{"formula": "clean (0001)-oriented ruthenium surface", "case": "one impact of a neutral 50 eV Ar atom, incident at 90° to the surface plane, undeflected path 0.77 and 1.30 Å from Ru atoms at the top and 2.0 Å below it, respectively, target temperature 0 K, depth increasing inward from the highest host atom", "xc": "r2SCAN molecular dynamics", "remark": "one trajectory, not a mean", "kinetic energy of the slab (at 24.4 fs) [eV]": 14.07, "kinetic energy of the slab (at 31.5 fs) [eV]": 18.48, "kinetic energy of the slab (at 48.6 fs) [eV]": 21.36, "kinetic energy of the slab (at 63.4 fs) [eV]": 15.44, "kinetic energy of the slab (at 70.6 fs) [eV]": 15.31, "kinetic energy of the slab (at 85 fs) [eV]": 14.36}
{"formula": "gas-phase oxygen atom transfer reaction RuCl4 + N2O → RuOCl4 + N2", "xc": "ωB97X-D3(BJ)", "remark": "a ground state's spin is unsure", "Hirshfeld charge on the Ru in the first reactant [e]": 0.51}
{"formula": "4H-SiC", "sg": "P63mc", "case": "Ca on C's site, 4H polytype, hexagonal (h) C site, charge +2, Ca relaxed off the site, no free-carrier scattering, 1e20 defects/cm³", "xc": "PBEsol (partly with r2SCAN force constants) + T-matrix and Boltzmann transport", "remark": "the same calculation in r2SCAN missed its lab check on dopants that give free carriers; the defect's scattering is probably a little low; rough, as its electronic state depends on the k-points", "mean phonon-defect scattering rate from the force-constant change alone (2 THz) [ns⁻¹]": 0.99, "mean phonon-defect scattering rate from the force-constant change alone (3 THz) [ns⁻¹]": 9.0, "mean phonon-defect scattering rate from the force-constant change alone (4 THz) [ns⁻¹]": 130, "mean phonon-defect scattering rate from the force-constant change alone (6 THz) [ns⁻¹]": 170, "mean phonon-defect scattering rate from the force-constant change alone (8 THz) [ns⁻¹]": 180, "mean phonon-defect scattering rate from the force-constant change alone (12 THz) [ns⁻¹]": 160}
{"formula": "beta-gallium oxide", "case": "Li_Ga–Sn_Ga complex, charge +1, spin 1, on the Ga site with 4 O at a mean 1.84 Å and the Ga site with 6 O at a mean 2.00 Å, about Cs symmetry, nucleus: Li with 4 O at 1.83 to 1.93 Å, part of the defect, 1.93 Å from the atom with the most spin", "xc": "DD-PBE0 on HSE06 geometries", "isotropic ⁷Li hyperfine coupling a [MHz]": -3.52, "axial ⁷Li hyperfine coupling b (A∥ = a + 2b) [MHz]": -1.28, "quadrupole coupling eQVzz/h of ⁷Li [MHz]": 0.26, "net spin on the atom (in its Voronoi cell) [electrons]": -0.007}
{"formula": "reaction SiCl4* → SiCl3* + Cl* on Si-terminated tetragonal MoSi2(112) precovered with 8.1 CO per nm²", "case": "supercell area of 1.24 nm²", "xc": "harmonic transition-state theory on rev-vdW-DF2", "remark": "this method missed its lab check on clean surfaces' barriers; the surface itself rearranges; the layer rearranges into a lower form than its reference; an adsorbed state may be short-lived; the layer has a lower arrangement that the search missed; counts from the reactant's rearranged layer; the top may be too high, as its layer is in a higher form than the reactant's; may include a further rebuilding of the surface; may be too fast, as any rise to the separated fragments isn't counted", "log10 of the forward rate constant in s⁻¹ (200 °C)": 0.6, "log10 of the forward rate constant in s⁻¹ (300 °C)": 2.6, "log10 of the forward rate constant in s⁻¹ (400 °C)": 4.0}
{"formula": "added sulfur atom in amorphous Ta2N", "case": "without quantum tunnelling, averaged across cells", "xc": "RPBE + harmonic transition-state theory on rescaled r2SCAN geometries and vibrations", "remark": "not checked against measurements; a most stable site has a host atom moved to another place, and a lower one may have been missed; an unconverged hop may be higher; mostly host atoms move at a saddle, so the prefactor is poor; for H in metallic glasses such barriers are mostly above the measured ones; a learned potential made the glass; may be off by several orders of magnitude", "log10 of the diffusivity in m²/s (25 °C)": -66.4, "log10 of the diffusivity in m²/s (100 °C)": -54.4, "log10 of the diffusivity in m²/s (400 °C)": -33.2}
{"formula": "reaction 3 Ni(EtCp)2(g) + 11/2 AlCl3(g) → Ni3Al(s) + 9/2 AlCl(g) + 21 C2H2(g) + 12 HCl(g)", "xc": "ωB97M(2) with measured sublimation enthalpies and rev-vdW-DF2's formation energy of the solid", "remark": "the same calculation in ωB97M-V missed its lab check", "reaction enthalpy at 298 K [eV]": 64.03}
{"formula": "gaseous Pd(OAc)2", "case": "name: bis(acetato)palladium", "xc": "binary-encounter-Bethe (BEB) theory on G0W0 levels//ωB97X-D3(BJ)", "remark": "not checked against measurements", "total electron-impact ionization cross section at 10 eV [Å²]": 0.0244, "total electron-impact ionization cross section at 12 eV [Å²]": 0.595, "total electron-impact ionization cross section at 15 eV [Å²]": 2.38, "total electron-impact ionization cross section at 20 eV [Å²]": 6.62, "total electron-impact ionization cross section at 30 eV [Å²]": 13.3, "total electron-impact ionization cross section at 50 eV [Å²]": 19.4}
{"formula": "clean Ge(100)-p(2×2) with buckled dimers", "case": "one impact of a neutral 15 eV Ar atom, incidence angle 0° from the normal, aiming point displaced 0.1 Å from the centre of the widest gap between the outermost atoms, closest approach of the incident line 1.88 Å to Ge 1.6 Å down and 0.26 Å to Ge 3.0 Å down from the top, substrate temperature 0 K, at the moment of largest force on the projectile", "xc": "r2SCAN molecular dynamics", "remark": "one trajectory, not a mean", "force on the projectile [eV/Å]": 17.4, "distance from the projectile to the nearest Ge atom [Å]": 1.81, "depth of the projectile (below the host's highest atom, negative above it) [Å]": 1.30, "kinetic energy of the projectile [eV]": 1.60}
{"formula": "perovskite SrZrO3 with 6 Hf for Zr in 8 formula units", "case": "one quasi-random cell, stress-free", "xc": "PBEsol", "remark": "not checked against measurements", "energy relative to 0.25 perovskite SrZrO3 + 0.75 perovskite SrHfO3 [meV per formula unit]": 0.5}
{"formula": "Mg diffusion along the Mo(110)/Ti-terminated TiN(111) coincidence interface", "case": "surface cell ratio 14:13, misorientation 0.8°, ε1 = 0.2% and ε2 = -2.7% in TiN", "xc": "RPBE", "remark": "the same calculation in r2SCAN missed its lab check; an idealized interface", "activation energy including any defect formation (along [-111]) [eV]": 3.74, "activation energy including any defect formation (along [1-12]) [eV]": 3.74, "activation energy in the easiest direction minus the bulk's [eV]": -0.12, "activation energy in the easiest direction minus the bulk's, plus the segregation energy [eV]": -0.14}
{"formula": "NbN", "sg": "P-6m2", "case": "F trapped at a vacancy of Nb, F next to 2 Nb and 4 N", "xc": "PBEsol on rescaled r2SCAN geometries", "remark": "not checked against measurements", "binding energy of interstitial F to the vacancy (positive if they attract, without zero-point energy) [eV]": 2.99, "binding energy of interstitial F to the vacancy (positive if they attract, with zero-point energy from r2SCAN) [eV]": 3.02}